Compound & Space group & Functional & Remark & Result \\
\hline
SrCuVS₃ & Cmcm & r2SCAN meta-GGA & the magnetic order is undecided & maximum local moment m_max 1.88 Bohr magnetons; μ_0M_s 0.21 T; energy of the lowest non-ferromagnetic order relative to the ferromagnetic state 2 meV per magnetic atom \\
MnTcO₃ & R3̄ & r2SCAN+U+rVV10 & - & maximum local moment m_max 4.04 Bohr magnetons; μ_0M_s 0.42 T; energy of the lowest non-ferromagnetic order relative to the ferromagnetic state -184.5 meV per magnetic atom \\
Ti₂OTe₂ & I4/mmm & r2SCAN meta-GGA & - & maximum local moment m_max 0.49 Bohr magnetons; μ_0M_s 0.00 T; energy of the lowest non-ferromagnetic order relative to the ferromagnetic state -24 meV per magnetic atom \\
NiIr4 & Immm & r2SCAN meta-GGA & the magnetic order is undecided & maximum local moment m_max 0.39 Bohr magnetons; μ_0M_s 0.00 T; absolute DOS spin polarization at E_F 0.0 %; energy of the lowest non-ferromagnetic order relative to the ferromagnetic state -3 meV per magnetic atom \\
UHfTa₂C₄ & P6₃/mmc & r2SCAN meta-GGA & - & maximum local moment m_max 1.43 Bohr magnetons; μ_0M_s 0.00 T; absolute DOS spin polarization at E_F 0.0 %; energy of the lowest non-ferromagnetic order relative to the ferromagnetic state -13 meV per magnetic atom \\
Rb3PbCr2O4 & P1 & r2SCAN+rVV10 & the magnetic order is undecided & maximum local moment m_max 2.39 Bohr magnetons; μ_0M_s 0.08 T; absolute DOS spin polarization at E_F 92 %; energy of the lowest non-ferromagnetic order relative to the ferromagnetic state -12 meV per magnetic atom \\
BaYCuFeO₅ & P4mm & r2SCAN+U & - & maximum local moment m_max 3.71 Bohr magnetons; μ_0M_s 0.00 T; energy of the lowest non-ferromagnetic order relative to the ferromagnetic state -122 meV per magnetic atom \\
Fe₃TiO₆ & P1̄ & r2SCAN+U & - & maximum local moment m_max 3.87 Bohr magnetons; μ_0M_s 0.45 T; energy of the lowest non-ferromagnetic order relative to the ferromagnetic state -116 meV per magnetic atom \\
KTiBi & P4/nmm & GGA-PBE & - & maximum local moment m_max 1.25 Bohr magnetons; μ_0M_s 0.00 T; absolute DOS spin polarization at E_F 0.0 %; energy of the lowest non-ferromagnetic order relative to the ferromagnetic state 0.0 meV per magnetic atom \\
Li4Mn5O10 & C2/m & r2SCAN+U & - & maximum local moment m_max 3.30 Bohr magnetons; μ_0M_s 0.00 T; absolute DOS spin polarization at E_F 0.0 %; energy of the lowest non-ferromagnetic order relative to the ferromagnetic state -27 meV per magnetic atom \\
LiCr2Te4 & Fd-3m & GGA-PBE & - & maximum local moment m_max 2.91 Bohr magnetons; μ_0M_s 0.33 T; absolute DOS spin polarization at E_F 46 %; energy of the lowest non-ferromagnetic order relative to the ferromagnetic state 43 meV per magnetic atom \\
Cs₅MnO₄ & P1̄ & r2SCAN meta-GGA & - & maximum local moment m_max 2.97 Bohr magnetons; μ_0M_s 0.00 T; energy of the lowest non-ferromagnetic order relative to the ferromagnetic state -30 meV per magnetic atom \\
BaRu₂O₆ & P3̄1m & r2SCAN meta-GGA & - & maximum local moment m_max 1.38 Bohr magnetons; μ_0M_s 0.00 T \\
Fe4TlSb12 & Im-3 & r2SCAN meta-GGA & - & maximum local moment m_max 1.74 Bohr magnetons; μ_0M_s 0.00 T; absolute DOS spin polarization at E_F 0.0 %; energy of the lowest non-ferromagnetic order relative to the ferromagnetic state -72 meV per magnetic atom \\
Li5La2Ni2N4 & I4/mmm & GGA-PBE & - & maximum local moment m_max 0.37 Bohr magnetons; μ_0M_s 0.06 T; absolute DOS spin polarization at E_F 100 %; energy of the lowest non-ferromagnetic order relative to the ferromagnetic state 2 meV per magnetic atom \\
CsNiF₄ & P4/mmm & r2SCAN+U & - & maximum local moment m_max 1.07 Bohr magnetons; absolute DOS spin polarization at E_F 0.0 % \\
CuSi₂O₅ & Imm2 & r2SCAN+rVV10 & - & maximum local moment m_max 0.69 Bohr magnetons; μ_0M_s 0.00 T; energy of the lowest non-ferromagnetic order relative to the ferromagnetic state -3 meV per magnetic atom \\
NaVF3 & P6322 & r2SCAN+U & - & maximum local moment m_max 2.22 Bohr magnetons; μ_0M_s 0.00 T; energy of the lowest non-ferromagnetic order relative to the ferromagnetic state -139.1 meV per magnetic atom \\
Cs₃CrCl₅ & I4/mcm & GGA-PBE & - & maximum local moment m_max 3.21 Bohr magnetons; μ_0M_s 0.00 T; energy of the lowest non-ferromagnetic order relative to the ferromagnetic state 0.0 meV per magnetic atom \\
EuBe2Si2O7 & C2 & r2SCAN meta-GGA & the magnetic order is undecided & maximum local moment m_max 6.81 Bohr magnetons; μ_0M_s 0.64 T; energy of the lowest non-ferromagnetic order relative to the ferromagnetic state 0.0 meV per magnetic atom \\
FeSeI & I2₁2₁2₁ & r2SCAN+rVV10 & - & maximum local moment m_max 3.39 Bohr magnetons; μ_0M_s 0.00 T; energy of the lowest non-ferromagnetic order relative to the ferromagnetic state -484 meV per magnetic atom \\
RbO3 & Amm2 & r2SCAN meta-GGA & - & maximum local moment m_max 0.30 Bohr magnetons; μ_0M_s 0.00 T; energy of the lowest non-ferromagnetic order relative to the ferromagnetic state -1 meV per magnetic atom \\
EuAgBi & P6₃mc & r2SCAN meta-GGA & - & maximum local moment m_max 6.90 Bohr magnetons; μ_0M_s 0.97 T; absolute DOS spin polarization at E_F 100 %; energy of the lowest non-ferromagnetic order relative to the ferromagnetic state 6 meV per magnetic atom \\
Hg₃CrO₂F₆ & R3̄m & r2SCAN+U+rVV10 & the magnetic order is undecided & maximum local moment m_max 1.73 Bohr magnetons; μ_0M_s 0.14 T; energy of the lowest non-ferromagnetic order relative to the ferromagnetic state 3 meV per magnetic atom \\